DFT results

- a 5-layer stack of MoS2 in AbA BcB AbA BaB AcA stacking, sites lettered from the bottom, anions in capitals: optB86b-vdW (remark: not checked against measurements; this method probably binds layers somewhat too strongly) interlayer binding energy per interface 25.25 meV/Å^2